| Formula | Method | Remark | Activation barrier from reactants adsorbed at infinite separation [eV] |
|---|---|---|---|
| the reaction cyclo[C(C(C)(CH))CHCHC(CH2)CHCH]* + O* → cyclo[C(C(C)2)CHCHC(CH2)CHCH]* + OH* on Ru(0001) | optB88-vdW//rev-vdW-DF2 | the same calculation in rev-vdW-DF2 missed its lab check | 1.63 |
| reaction NH3* + O* → NH2* + OH* on Si-terminated NbSi2(10-12) | r2SCAN+rVV10//rev-vdW-DF2 | the same calculation in rev-vdW-DF2 missed its lab check; the surface itself rearranges; the barrier may be too low, as DFT didn't follow the whole path | 0.57 |